With r2SCAN meta-GGA, we obtain for CaPt3Al2 [#191] an E_f of -1.12 eV atom⁻¹.
Calculations on Zn3BeAlAsS4 [#4] with HSE06 hybrid DFT yield a computed E_g of 3.60 eV.
Calculations on the (131) surface of Hf6C5O [C2/m] with r2SCAN meta-GGA yield a specific surface energy of 1.80 J m⁻².
Calculations on Sr2CoRuO6 [#12] with r2SCAN meta-GGA yield a maximum magnetic moment on an individual atom of 2.83 μ_B, a spontaneous magnetization of 0.00 T and an energy of the lowest non-ferromagnetic order relative to the ferromagnetic state of -80 meV per magnetic atom.
With B3LYP, we obtain for Ca3C3Se [#187] a computed E_g of 2.43 eV.
With r2SCAN meta-GGA, we obtain for Th3Os2Ir2Si4 [#71] a computed E_g of 0.00 eV.
Calculations on Pd3Pt3SiSb2 [#189] with r2SCAN meta-GGA yield a net magnetization of 0.00 μ_B/atom.
With r2SCAN meta-GGA, we obtain for silver(I,III) oxide [#14] a shear modulus G of 20 GPa and an elastic modulus of 55 GPa.
Calculations on LiBSe2 [#115] with r²SCAN+rVV10 yield a shear modulus G of 28 GPa and an elastic modulus of 74 GPa.
With r²SCAN+rVV10, we obtain for CdZn2O3 [#36] a theoretical density of 6.21 g cm⁻³, a decomposition energy (negative if stable) of 35 meV/atom and an atomization energy per atom of 3.72 eV atom⁻¹.
With HSE06 hybrid DFT, we obtain for scheelite-type strontium chromate a computed minimum direct energy gap of 3.93 eV.
Calculations on the (010) face of IrTa7Nb7ReO40 [#8] with r2SCAN meta-GGA yield a specific surface energy of 1.15 J m⁻².
Calculations on zinc tin phosphide [#166] with r²SCAN+rVV10 yield an E_f of -0.14 eV atom⁻¹. Experiment gives ZnSnP2 (I-42d) a formation enthalpy of -86.6 kJ/mol.
With r2SCAN meta-GGA, we obtain for the (30-31) face of LaRu3B2 [#191] a specific surface energy of 1.97 J m⁻².
Calculations on Fe2MnSn [#123] with r2SCAN meta-GGA yield a theoretical density of 8.19 g cm⁻³, a decomposition energy (negative if stable) of 101 meV/atom, an atomization energy per atom of 3.88 eV atom⁻¹ and a total density of states (TDOS) at E_F of 0.85 per eV per atom.
Calculations on calcium orthostannate [#55] with r²SCAN+rVV10 yield an E_f of -2.80 eV atom⁻¹.
With HSEsol, we obtain for GdAg4Ir3(SO4)8 [#12] a computed E_g of 3.48 eV.
Calculations on Cu2Zn5BeAl2Se4S6 [#21] (wavelength: 561) with HSE06 with independent particles, at long wavelengths yield a static refractive index (HSE06, independent-particle approximation) of 2.32 and a static-limit birefringence Δn(0) at the HSE06 independent-particle level of 0.014.
Calculations on LiCa15In31GeO64 [R3m] with r2SCAN meta-GGA yield an E_f of -2.22 eV atom⁻¹.
Calculations on Sr7PbO8 [#225] with r²SCAN+rVV10 yield a theoretical density of 5.78 g cm⁻³, a decomposition energy (negative if stable) of 11 meV/atom and an atomization energy per atom of 5.28 eV atom⁻¹.
With r2SCAN meta-GGA, we obtain for K2Nb6P3S6 [#189] a net magnetization of 0.00 μ_B/atom.
Calculations on SrNb2O4 [#25] with the study of doping limits (r²SCAN, against HSE06's band edges) yield an n-type Fermi-level pinning position below the conduction band edge of 0.41 eV and a p-type Fermi level limit above E_v of -1.47 eV.
With r²SCAN+rVV10, we obtain for In2SiF6 [#225] an E_f of -2.75 eV atom⁻¹.
With a hydrogen-like model (on r²SCAN's band mass), we obtain for Sn on Y's site in Y2ScN3 [P-3m1] (remark: a hydrogen-like estimate) a depth of the deepest CTL from the closest band edge (HSE06 hybrid functional) of 0.00 eV and a tin donor binding energy below the conduction band edge with the HSE06 hybrid functional of 0.00 eV.